First-principles data

r2SCAN+rVV10 run on Ru(EtCp)2 adsorbed on bare β-Ga2O3(010), adsorbed without dissociation, 0.73/nm² (remark: the surface is metastable, as it has a lower form) finished: closest bonding distance of adsorbate C to surface Ga = 2.21 Å, largest C-C bond length change upon adsorption = 0.039 Å, largest Δd(Ru-C) on adsorption = -0.033 Å, largest Δd(C-H) on adsorption = 0.019 Å